Calculated properties

With DFT (PBEsol), we obtain for the band of the bend of OH bonded to two Al and Ru (the higher in wavenumber of 2 such; one mode per cell) at the reacting site after the step Ru(dmbd)(CO)3 → Ru(dmbd)(CO)2* + CO (dmbd = 2,3-dimethylbutadiene) on hydroxylated α-Al2O3(0001), with 15.3 bridging OH per nm² (1.4 nm² cell) (remark: not checked against measurements; the product may have lower forms) an out-of-plane IR intensity per cell of 36 km/mol.

Calculations on a defect pair of a H interstitial defect and a Sc-on-Hf substitution in baddeleyite-type HfO$_{2}$ (charge +1, spin 1/2, about C1 symmetry, nucleus: O with 1 H at 1.84 Å, 2 Hf at 2.05 to 2.18 Å and 1 Sc at 2.11 Å, 2.69 Å from the atom with the most spin) with HSE06 hybrid DFT yield a principal component of A(¹⁷O) with the smallest absolute value of -2.05 MHz, a principal component of A(¹⁷O) with the second-largest magnitude of -2.55 MHz, a ¹⁷O principal hyperfine coupling constant (largest in magnitude) of -38.9 MHz and a core correction A$_{1c}$ to the ¹⁷O Fermi-contact hyperfine coupling of 10.3 MHz.

Calculations on the band of the N-C stretch of CH3 bonded to N (mixed with the N-C stretch of CH2 bonded to two Mo and N; one mode per cell) at the reacting site after the step NMe2* → MeN=CH2* + H* (earlier: NMe2 is adsorbed alone) on bare Mo(110) (1.1 nm² cell) with r2SCAN+rVV10 (remark: the product may have lower forms) yield a mean internuclear distance r of the bonds taking part in the stretch of 1.463 Å, a Cartesian IFC between the bonded atoms in the bond direction of 18.6 eV/Å² and an assigned motion's contribution to the vibrational band of 52 %.

Calculations on a defect pair of a W-on-Hf substitution and a Mg-on-Hf substitution in ordered Hf$_{0.5}$Zr$_{0.5}$O$_{2}$ in Pc (polar orthorhombic phase, Hf and Zr in alternate (001) planes, charge -2, spin 1, about C1 symmetry, nucleus: Hf with 7 O at 2.05 to 2.25 Å, 3.53 Å from the atom with the most spin) with DD-PBE0 on HSE06 geometries yield a net unpaired spin inside the atomic Voronoi polyhedron of 0.003 electrons.

Calculations on Sc on Zn's site in MgZn3Se4 in P-43m (an ordered alloy, with the pure elements as reservoirs) with HSE06 hybrid DFT (remark: a lower state may be missing; a hybrid suits this metal reservoir poorly; not checked against measurements) yield a defect formation energy at mid-gap of -1.82 eV, a most stable charge state with the Fermi level at midgap of 1 e and a formation energy at the VBM for charge state +1 of -3.14 eV.

With HSE06-D3(BJ)//r2SCAN+rVV10, we obtain for the etch step (*Si)3CH + CF3(g) → (*Si)3C• + CHF3(g) (CF3• taking H) on 4H-SiC(000-1), with one H on each top C atom (0.98 nm² cell) (remark: this method missed its lab check on barriers; on the hexagonally stacked one of this polytype's two terraces; semilocal DFT tends to lower or remove radicals' barriers) an activation energy E$_{a}$ with respect to the adsorbed reactant state of 0.20 eV, an E(TS) − E(separated reactants) of 0.03 eV, a reverse activation energy relative to the adsorbed products of 0.57 eV and an overall reaction barrier, taken as the greatest climb from any state to a later one on the energy profile including desorption of 0.30 eV.

Calculations on HF-induced cleavage of the Si-C bond of SiF$_{3}$-CF$_{3}$ in water (cluster model of an as-deposited or plasma-treated low-k film) (3 additional explicit H₂O, etchant at 1 mol L⁻¹, associative reaction path) with ωB97M-V/SMD//B3LYP-D4 (remark: this method missed its lab check; the change with temperature is unreliable) yield a ΔG‡(80 °C, largest rise from reactants or any earlier minimum) of 113.2 kJ mol⁻¹ and a log₁₀(k$_{TST}$/s⁻¹) per bond (80 °C, [etchant] = 1 M) of -3.9.

Calculations on the reaction Ti(CH$_{3}$)Cl$_{3}$* → TiCl$_{3}$* + CH$_{3}$* on Al-terminated Al$_{3}$Ti(110) precovered with 5.7 C$_{2}$H$_{5}$ per nm² (cell cross-section 1.4 nm^2) with harmonic transition-state theory on rev-vdW-DF2 (remark: this method missed its lab check on clean surfaces' barriers; the program warned about an electronic state; the layer rearranges into a higher form than its reference, and a lower one may exist; a lower path may have been missed; only an estimate, as no saddle converged; may be too fast, as any rise to the separated fragments isn't counted) yield a log10 of the reactive sticking probability at 300 °C, assuming no blocking by the layer of -18.6.

With ωB97X-D3(BJ), we obtain for the metathesis reaction HfHF$_{3}$ + SiH$_{4}$ → HfH$_{2}$F$_{2}$ + SiH$_{3}$F in the gas phase a Hf–F bond distance (reacting bond, first reactant) of 1.90 Å, a MBO(Hf–F) for the reacting bond in the first reactant of 0.99, a Hirshfeld partial charge on the Hf atom of the first reactant of 0.96 e, a Si–H bond length (reacting bond, second reactant) of 1.48 Å, a Si-H Mayer BO (reacting bond, reactant 2) of 0.96 and a Hirshfeld atomic charge q(Si) in the second reactant of 0.29 e.

With rev-vdW-DF2, we obtain for the band of the Si-O stretch of OH bonded to Si (mixed with the torsion of OH bonded to Si; 2 modes per cell) at the reacting site after the step O-H* + Hf(NEtMe)4 → O-Hf(NEtMe)3* + HNEtMe on OH-terminated α-cristobalite SiO$_{2}$(101) with 4.9 single Si-OH groups per nm² (supercell cross-section 1.6 nm²) (remark: the product may have lower forms) a mean internuclear distance r of the bonds taking part in the stretch of 1.618 Å.

Calculations on gaseous AlCl2(OMe) (name: dichloro(methoxo)aluminium) with binary-encounter-Bethe (BEB) theory on G0W0 levels//ωB97X-D3(BJ) (remark: not checked against measurements) yield a total ionisation cross section σ$_{ion}$ for 100 eV electrons of 13.3 Å², a total ionisation cross section σ$_{ion}$ for 200 eV electrons of 10.5 Å², a total ionisation cross section σ$_{ion}$ for 500 eV electrons of 6.08 Å² and a total ionisation cross section σ$_{ion}$ for 1000 eV electrons of 3.67 Å².

With RPBE on r2SCAN geometries, we obtain for vacancy-mediated migration of Y in Au in Fm-3m (occupying the Au lattice site, associated with a missing Au atom) (remark: the same calculation in r2SCAN missed its lab check on differences between solutes) a Q with thermal equilibrium vacancies of 0.84 eV and a diffusion activation energy at constant vacancy concentration of 0.55 eV.

Calculations on a Cl atom (bonded to Si, and to Ir of the surface) of intact adsorbed SiMeCl3 on Ir(111)-(2×2)-O (θ = 1/4, fcc sites) (surface concentration Γ = 0.98 nm⁻²) with r2SCAN on r2SCAN+rVV10 geometries (remark: at best metastable, as a reacted form is lower) yield a net Bader charge of the chlorine atom in the ground state of -0.68 e, a final-state Bader charge of Cl, including the core-hole charge of -0.07 e and a change in adsorbate Bader electron population from the ground state to the core-hole state (overestimates electron transfer) of 0.35.

Calculations on migration of the Mn interstitial in titanium boride (TiB$_{2}$) in P6/mmm with r2SCAN meta-GGA (remark: not checked against measurements; may not be converged with the cell's size) yield a solution energy at the highest saddle point, relative to bulk Mn of 9.16 eV.

Calculations on an In atom (with a share of the trapped electrons; neighbours O at 2.08, 2.12, 2.19, 2.20 and 2.34 Å; nearest metal Ga at 3.07 Å; 2.19 Å from the defect) at an O vacancy with one H 4.4 Å away (charge -1; as H on metal; the missing O was bonded to 3 In; the metals nearest to the vacant site are In at 1.5 Å, In at 2.2 Å, Ga at 2.5 Å, In at 2.7 Å and In at 3.5 Å) in amorphous In-Ga-Zn-O (In:Ga:Zn = 3:1:2) with LAK ΔSCF on r2SCAN geometries (remark: not checked against measurements; a learned potential made the glass; it may ionize in a larger cell; metals trap two of the electrons, and in HSE06 such forms are almost never as stable as charge +1; includes a lasting rearrangement of the glass; without the cell's charged background, about 0.2 eV higher per unit of positive charge) yield a XPS chemical shift ΔE$_{b}$ of the In 3d level relative to its mean in the defect-free film of -0.23 eV.

With r2SCAN+rVV10, we obtain for P42/nmc tetragonal ZrO$_{2}$:(Sc,H), Sc on 6.25% of cation sites, H on 3.12% of anion sites (fully relaxed Zr$_{30}$Sc$_{2}$O$_{62}$H$_{2}$ supercell, one special quasi-random structure) (remark: this method missed its lab check) an average clamped static dielectric constant of 45.1, a lowest principal static dielectric constant at constant strain of 18.8, a middle principal static relative permittivity at fixed strain of 57.4 and a highest principal static k value at fixed strain of 59.0.